At the PBE+U level, trigonal MgCo4O5 (space group P3m1) shows a formation energy of -1.6 eV/atom.

At the PBE+U level, rhombohedral Na7VO6 (space group R3) shows a formation energy of -1.7 eV/atom.

According to MACE-MPA-0 (machine-learned potential), monoclinic InAlGa2As4 (space group Cm) has a formation energy of -0.3 eV/atom.

At the PET-OMat-S (machine-learned potential) level, Al5Ga2N7 (space group R3m) shows a formation energy of -1.2 eV/atom.